We ran HISS+SOC on Cu3TaS2Te2 (Cmm2) and found that its calculated smallest direct gap is 2.687 eV.